Computed values

1. YScN2 (Pmmn): B3PW91 computed band gap 1.26 eV
2. YScO3 (R3c): DFT-LDA computed widest gap near the Fermi level 4.497 eV, computed gap between filled and empty levels 4.497 eV; vs measured: YScO3 (phase not stated): band gap 5.8 eV (film, co-sputtered on Ge)
3. NaAgCl2 (P4/mmm), S substituting for Cl (next to 4 Ag and 2 Na), 1 in 16: DFT (PBEsol) lattice constant a 3.905 Å, lattice constant c 5.505 Å, mean distance from the doped site to its 6 nearest neighbours 2.574 Å, change in volume per atom 1.023 %
4. orthorhombic CoPtAuCu (No. 25), (110) facet, 6.7 Å film: EAM (force field) surface energy 1.72 J/m2